PBEsol predicts that Mg-doped polar orthorhombic (Pca2_1) Hf₀.₅Zr₀.₅O₂ with Mg on 3.12% of cation sites, compensating vacancies on 1.56% and uncompensated vacancies on 1.56% of the O sites (fully relaxed (zero stress), one Zr₁₆Hf₁₅MgO₆₂ SQS realization, single ferroelectric domain, Voigt axes 1 ∥ long lattice vector and 3 ∥ P counted from fluorite) (remark: not checked against measurements) has a piezoelectric stress constant e33 of -1.14 C m⁻², a piezoelectric stress constant e31 of -0.91 C m⁻², a piezoelectric stress constant e32 of -1.26 C m⁻², a piezoelectric stress constant e15 of -0.03 C m⁻² and a piezoelectric stress constant e24 of 0.94 C m⁻².
HSE06 gives wurtzite-phase GaN in which phosphorus occupies 8.33% of the anion positions (Ga₄₈P₄N₄₄ supercell, cell relaxed to zero stress, no domain walls) (remark: not checked against measurements) a piezoelectric stress constant e33 of 0.69 C m⁻², a piezoelectric stress constant e31 of -0.33 C m⁻², a piezoelectric stress constant e15 of -0.24 C m⁻² and a piezoelectric modulus e31,f of a laterally clamped film of -0.50 C m⁻².